Relaxed structures from a DFT study of these cases:
- an O vacancy with added SH near the interface of amorphous Al2O3 on amorphous InGaZnO4
- an O vacancy near the interface of amorphous Al2O3 on amorphous InGaZnO4

They can include metastable forms and reference structures, such as a clean host or a free molecule. Learned potentials proposed many of the starting structures, and made any amorphous part.

A periodic cell (Al52Ga20In20O158Zn20), relaxed in r2SCAN:
270
Lattice="11 0 0 0 11 0 0 0 25.6374" pbc="T T T"
O 7.572 9.477 0.243
O 0.284 9.912 0.197
Ga 8.283 3.731 0.31
O 5.556 7.134 0.374
In 2.543 3.929 0.472
Zn 3.603 0.525 0.703
Zn 6.992 0.268 0.751
Ga 5.659 5.294 1.025
O 8.888 5.342 1.037
In 3.522 7.495 1.104
O 1.363 7.714 1.118
In 9.419 9.097 1.064
O 5.908 3.27 1.153
In 10.905 6.133 1.166
O 3.808 5.364 1.293
O 3.114 2.207 1.629
O 9.108 2.667 1.596
O 3.317 9.8 1.597
O 0.41 0.956 1.723
Zn 0.002 2.884 1.665
Zn 1.44 9.656 1.837
O 0.923 4.492 2.129
O 5.759 0.312 2.33
O 8.73 10.661 2.381
Ga 5.743 2.147 2.55
O 9.604 7.536 2.518
O 6.354 5.615 2.79
Zn 8.393 5.826 2.926
Ga 10.312 0.323 3.05
O 4.287 7.691 3.069
Ga 2.807 2.045 3.428
Zn 8.815 2.9 3.494
O 0.321 9.727 3.453
In 4.217 9.888 3.511
O 1.005 6.727 3.664
O 7.122 2.114 3.778
O 4.552 2.727 3.861
Zn 4.957 4.738 3.941
Ga 1.296 4.886 3.943
Ga 10.677 7.973 3.981
In 7.321 10.947 4.112
O 2.854 0.388 4.18
O 9.34 4.583 4.207
Zn 2.831 7.122 4.241
O 1.53 3.014 4.266
In 6.013 7.338 4.312
O 10.047 1.485 4.438
O 5.983 9.401 4.447
O 3.163 5.199 4.548
O 7.92 6.915 4.982
Zn 1.521 10.177 4.997
O 2.898 8.834 5.089
O 8.722 10.056 5.419
Ga 5.67 2.466 5.473
O 6.145 4.268 5.488
Zn 0.067 2.989 5.607
O 10.646 8.16 5.786
O 6.505 0.912 5.894
O 0.808 4.942 5.864
In 8.275 5.005 5.939
O 5.024 6.818 6.132
In 9.711 0.561 6.419
In 2.746 4.15 6.416
O 4.061 2.403 6.526
In 8.62 8.261 6.594
O 0.775 10.772 6.7
Zn 0.246 6.542 6.756
Zn 2.635 0.958 6.923
In 3.812 8.277 6.912
O 9.665 2.654 6.974
O 1.431 2.578 7.097
O 4.095 10.41 7.201
Zn 5.637 5.392 7.363
O 9.366 6.325 7.383
O 1.719 7.66 7.625
In 6.27 10.852 7.639
O 7.389 4.462 7.765
O 6.984 8.86 7.83
Ga 0.75 9.265 7.822
O 8.362 0.445 8.078
O 3.979 4.524 8.115
In 8.015 2.571 8.448
Ga 4.28 2.648 8.482
O 5.99 1.894 8.556
O 10.064 9.054 8.61
In 0.196 3.061 8.718
O 3.099 1.189 8.963
Zn 8.485 5.542 9.018
O 4.148 8.371 9.034
Ga 3.723 10.294 9.058
O 5.912 6.05 9.315
O 1.856 9.794 9.289
O 9.4 3.831 9.573
Zn 2.292 7.658 9.634
In 6.273 8.089 9.648
O 10.734 1.269 9.772
O 1.662 3.906 9.947
O 5.39 10.565 9.9
In 9.197 10.863 9.924
Zn 1.454 0.52 10.061
Ga 10.016 7.929 10.14
Ga 4.597 5.12 10.198
O 4.427 3.219 10.349
O 8.383 7.046 10.287
O 0.549 6.985 10.425
Zn 5.961 1.495 10.544
O 7.936 1.506 10.575
O 3.303 6.381 10.799
Ga 2.752 2.949 11.169
O 9.869 9.404 11.324
In 9.319 2.758 11.497
In 1.156 5.337 11.542
O 2.139 1.3 11.684
O 3.105 9.189 11.809
Zn 4.626 10.411 11.816
Ga 4.234 7.582 11.967
O 0.039 3.61 12.144
O 5.326 5.007 12.076
Zn 7.867 6.268 12.108
O 5.741 8.785 12.104
O 5.84 6.388 12.176
O 5.111 1.19 12.28
O 8.324 4.434 12.381
O 2.64 4.157 12.542
O 10.127 1.155 12.883
Ga 0.974 1.22 13.104
Ga 9.804 8.968 13.111
O 8.273 7.871 13.263
Ga 2.182 9.05 13.394
Zn 3.896 5.148 13.488
O 3.378 7.169 13.535
O 0.498 8.198 13.589
Ga 6.105 1.233 13.745
O 0.466 5.562 13.722
Ga 6.635 8.606 13.757
O 7.652 2.162 13.884
Al 0.111 3.878 13.879
Al 8.026 3.907 14.009
O 1.545 10.724 13.997
O 6.467 10.411 14.298
O 1.101 2.527 14.391
O 9.575 9.984 14.602
O 9.605 3.597 14.837
O 7.111 5.078 14.807
Al 0.568 6.881 14.811
In 9.359 1.098 14.867
O 3.104 9.139 15.095
O 5.822 7.643 15.248
O 4.189 5.65 15.401
Al 3.681 7.461 15.364
O 5.441 1.484 15.519
O 2.021 6.686 15.749
Al 2.03 10.41 15.736
Al 5.896 5.681 15.823
O 3.14 3.392 15.909
Al 6.316 -0.001 15.995
O 10.291 7.282 15.961
Al 9.905 9.079 16.072
Al 1.497 2.482 16.156
Al 2.525 5.024 16.222
O 8.011 0.273 16.366
O 2.372 0.978 16.367
O 0.776 4.225 16.425
Al 4.636 2.735 16.54
O 0.529 9.707 16.473
O 10.661 1.816 16.556
O 8.289 8.444 16.562
Al 9.963 3.516 16.692
O 5.539 9.725 16.847
O 5.739 4.112 16.886
Al 8.888 6.76 16.948
Al 6.564 8.246 16.909
O 8.992 5.006 17.095
O 8.155 2.723 17.258
O 6.892 6.397 17.252
O 4.059 7.604 17.345
Al 7.362 4.228 17.544
O 2.797 10.098 17.709
Al 8.003 1.12 17.905
Al 4.26 9.255 17.947
O 4.335 1.888 18.037
O 2.671 5.202 17.982
Al 2.697 0.997 18.242
O 1.63 2.524 18.163
Al 1.089 9.543 18.177
Al 2.924 6.841 18.493
O 6.524 0.471 18.62
O 10.351 3.439 18.561
Al 1.202 4.274 18.569
O 1.516 7.875 18.608
Al 10.965 1.742 18.685
O 6.691 8.399 18.728
O 10.344 9.057 18.699
O 0.959 0.188 18.882
O 9.407 0.772 18.869
O 0.136 5.698 18.856
O 8.984 6.822 18.858
Al 7.182 6.717 19.116
Al 9.505 4.939 19.187
O 7.54 4.734 19.262
Al 10.849 7.391 19.253
Al 5.167 1.406 19.549
O 4.588 9.38 19.679
Al 9.536 10.239 19.723
Al 6.376 9.854 19.86
O 3.402 0.773 19.993
O 3.588 6.708 20.132
O 6.065 2.768 20.435
O 1.849 4.249 20.365
O 6.054 6.299 20.385
O 0.454 1.883 20.507
O 8.033 10.003 20.489
Al 0.973 0.181 20.775
Al 6.21 4.541 20.776
O 1.952 9.666 20.787
O 5.762 0.332 20.928
O 9.721 4.793 20.936
O 0.066 7.413 21.001
Al 3.676 10.245 21.02
Al 2.957 5.405 21.116
Al 4.988 7.5 21.206
O 10.421 10.405 21.178
Al 1.29 3 21.49
O 6.261 8.736 21.538
O 4.402 4.487 21.641
Al 6.689 1.651 21.803
Al 0.056 5.762 21.842
Al 1.62 8.148 21.79
O 3.595 8.468 22.027
O 8.318 2.36 22.237
O 1.843 6.29 22.176
Al 7.649 9.618 22.173
O 7.195 4.826 22.296
Al 8.891 4.207 22.424
O 2.66 2.453 22.521
O 1.063 0.388 22.579
O 0.39 3.985 22.624
O 3.911 10.966 22.758
Al 4.159 3.278 22.899
Al 10.626 10.23 22.942
O 5.092 6.702 23.025
O 9.089 9.064 23.045
O 7.129 0.131 23.062
O 5.622 2.299 23.111
O 9.773 5.93 23.11
Al 2.508 0.848 23.338
O 0.756 8.805 23.284
Al 6.519 5.815 23.615
Al 4.142 8.085 23.656
Al 5.418 10.957 23.723
Al 9.262 7.444 23.797
Al 8.695 1.691 23.861
O 10.024 0.548 24.196
O 9.314 3.541 24.211
O 7.536 7.184 24.156
O 5.388 9.229 24.247
Al 0.087 3.941 24.341
O 4.067 3.482 24.648
O 2.831 8.022 24.763
O 2.187 0.541 24.996
Al 5.731 2.686 25.017
O 6.565 4.638 24.977
Al 1.034 8.367 25.023
O 5.232 0.858 25.25
O 7.515 1.995 25.176
O 0.976 5.179 25.183
O 10.245 7.652 25.249
Al 6.559 8.275 25.179
O 0.626 2.591 25.335
Al 0.473 0.753 25.507
